gas-phase reaction CrO2(OiPr)2 → CrO2(OH)(OiPr) + propene / ωB97M-V//PBE0-D3(BJ) (remark: not checked against measurements) / ΔH‡_298K for a single step 216.5 kJ mol⁻¹ / GTS − G_reactants at 298 K and 1 bar, single step 213 kJ mol⁻¹ / GTS − G_reactants at 500 K and 1 bar, single step 211 kJ mol⁻¹ / GTS − G_reactants at 700 K and 1 bar, single step 209 kJ mol⁻¹
gas-phase reaction Nb(NtBu)(NEt2)3 → Nb(NtBu)H(NEt2)2 + EtN=CHMe / ωB97M(2)//PBE0-D3(BJ) (remark: not checked against measurements; the saddle lies below the separated products) / ΔH‡_298K for a single step 160.4 kJ mol⁻¹